| Formula | Symmetry | System | Functional | Remark | Result |
|---|---|---|---|---|---|
| (1 1 0) CuSc3Mg2 surface | P4/mmm | 9.2-Å-thick slab | OFR2 | doubtful: it includes the strain energy of another functional's geometry | surface energy γ 1.2 J/m2 |
| TaMoN | P4/nmm | Ag substituting for Mo, 25% Ag | DFT (r2SCAN) | - | lattice parameter a 3.034 Å; lattice parameter c 8.160 Å; mean dopant–nearest-neighbour distance 2.490 Å; ΔV/V (per-atom volumes) 1.514 % |
| PdPtFe3Mn | - | thin (110)-oriented layer, roughly 8 angstroms thick, using the ordered phase's crystallographic axes | DFT-PBEsol | doubtful | mean density of states in a window of roughly ±0.2 eV centred on EF 1.053 states/eV per atom; spin polarisation of the electronic states near the Fermi level -35.35 %; maximum local spin moment 3.347 μB |
| (11-20) Al4CuAg2Ir surface | P3m1 | 10.5-Å-thick slab | DFT-PBEsol | doubtful: the cells may differ in a second way, such as a distortion that only some of them made, so their differences needn't come from the stated change | work function φ 4.7 eV |
| ZnInSn | F-43m | (110) surface, 9.3 Å film | DFT (r2SCAN) | doubtful | mean density of states in a window of roughly ±0.2 eV centred on EF 0.450 states/eV per atom |
| Mg3WO6 | P21/c | V substituting for W, 1 in 4 | TASK | - | computed largest energy gap near the Fermi level 2.662 eV; computed HOMO-LUMO gap 0.000 eV |
| ZnHg2Cd3Te6 | P1 | neutral Zn-on-Cd antisite (site 2 of 3), calculated in a cell of 36 atoms | hybrid DFT (HSE06) | - | computed largest energy gap near the Fermi level 1.073 eV; computed HOMO-LUMO gap 1.073 eV |
| RbKMg2Bi2 | P4mm | Cs substituting for K, 1 in 4 | RS-DDH | - | computed largest energy gap near the Fermi level 0.939 eV; computed HOMO-LUMO gap 0.939 eV |
| (1 1 0) AlFe5V4 surface | P4/mmm | 4.0-Å-thick slab | r2SCAN+rVV10 | doubtful | mean density of states in a window of roughly ±0.2 eV centred on EF 0.650 states/eV per atom; spin polarisation of the electronic states near the Fermi level -15.48 %; maximum local spin moment 2.644 μB |
| CuInSi2O6 | R3 | - | DFT (LDA) | - | computed largest energy gap near the Fermi level 1.042 eV; computed HOMO-LUMO gap 0.341 eV |
| RbICl6 | R-3m | - | DFT (LDA) | - | conduction-band effective mass 0.31 mₑ |
| Cu3NiCo | I4mm | - | PET-OMat-S (machine-learned potential) | - | lowest q = 0 optical phonon frequency ν_opt (minus sign if imaginary) 107.2 cm⁻¹ |
| Ni2MoSi3 | R3m | Ga replacing Si (site 2 of 3), 1 in every 12 substituted | DFT (r2SCAN) | - | ΔE_sub -0.1 eV |
| Cs2K2SnGeF12 | C2 | - | DFT (LDA) | doubtful: it includes the strain energy of another functional's geometry | mixing energy relative to CsKSnF6 and CsKGeF6 in the P312 structure 0.843 meV atom⁻¹ |
| (1 0 0) CoBaSi2 surface | Pmmn | 7.7-Å-thick slab | SevenNet-0 (machine-learned potential) | - | surface energy γ 0.7 J/m2 |
| Fe6PdNi5 | Cmmm | neutral O interstitial, 36-atom cell | GAM | doubtful | total spin moment ms of the cell 63.21 μB |
| WMn2Si | Fm-3m | (110) surface, 8.1 Å film | WC | - | mean density of states in a window of roughly ±0.2 eV centred on EF 0.950 states/eV per atom; spin polarisation of the electronic states near the Fermi level -25.54 %; maximum local spin moment 1.531 μB |
| Ga4CoBa | Pmma | neutral Ga-site vacancy (7-fold site), vs. pure elements, 24 atoms/cell | optPBE-vdW | doubtful: it includes the strain energy of another functional's geometry | energy of formation 1.2 eV |
| MoHf4C5 | R-3m | Y replacing Hf (site 1 of 2), 1 in every 16 substituted | DFT-PBEsol | doubtful: the cells may differ in a second way, such as a distortion that only some of them made, so their differences needn't come from the stated change | mean density of states in a window of roughly ±0.4 eV centred on EF 0.248 states/eV per atom |
| Al3RuTi2 | P63/mmc | neutral H interstitial, vs. pure elements, 36 atoms/cell | hybrid DFT (HSE06) | doubtful: it includes the strain energy of another functional's geometry | energy of formation -0.2 eV |
| Pb2FeAcO6 | R3 | - | optB88-vdW | doubtful: the moment doesn't fit the electron count, so bands are partly filled on this k-mesh | maximum local spin moment 1.634 μB |
| K2H2VOF5 | C2/c | neutral O vacancy, 44-atom cell, from the pure elements | r2SCAN+D3(BJ) | - | energy of formation 4.0 eV |
| HfNbPtS6 | P3m1 | neutral Pt-on-S antisite (site 6 of 6), 36-atom cell | r2SCAN+D3(BJ) | - | mean radial shift ⟨Δr⟩ of the defect's first neighbours (negative if inward) 0.044 Å; maximum displacement of a host atom from its unrelaxed position 0.117 Å |
| Sc3Sb2Te | P63/mmc | neutral native Te interstitial, calculated in a cell of 48 atoms | DFT-PBEsol | - | mean density of states in a window of roughly ±0.4 eV centred on EF 0.413 states/eV per atom |
| Ca4GeS5 | - | thin (100)-oriented layer, slab thickness of about 9 Å, indexed in the ordered cell, Ca atoms nearest the surface replaced with Zn | AM05 | - | CBM depth below vacuum 2.9 eV |
| (0 1 0) InTi4 surface | Immm | 3.9-Å-thick slab | DFT-PBEsol | - | mean density of states in a window of roughly ±0.2 eV centred on EF 1.385 states/eV per atom |
| (0 1 0) In2ZnAg2S5 surface | Cm | 4.0-Å-thick slab | hybrid DFT (HSE06) | - | CBM depth below vacuum 3.7 eV |
| Mg2IrAl3 | R-3m | neutral H interstitial, 24-atom cell | DFT-PBEsol | - | mean density of states in a window of roughly ±0.4 eV centred on EF 0.349 states/eV per atom |
| IrBa2O4 | I4/mmm | Sn replacing Ir, 1 in every 5 substituted | DFT (LDA) | doubtful: it includes the strain energy of another functional's geometry | ΔE_sub -2.6 eV |
| GdCu2In | Fm-3m | - | DFT (r2SCAN) | doubtful: it includes the strain energy of another functional's geometry | formation enthalpy -0.3 eV per atom |
| Al7Cr | Fm-3m | neutral Al-on-Cr antisite, supercell of 32 atoms, under aluminum-rich conditions | AM05 | doubtful: it includes the strain energy of another functional's geometry | energy of formation -0.1 eV |
| NiCu2Al | R3m | (11-20) surface, 7.9 Å film | hybrid DFT (HSE06) | - | computed band gap 0.0 eV |